First-principles data

crystal; symmetry; case; functional; mean atomic volume [Å3/atom]
LaY3Co2In2; Cm; +1% biaxial strain in the (001) plane; PBEsol; 24
La6CuAuAl6Si4; P-62m; +3% biaxial strain in the (0001) plane; PBEsol; 22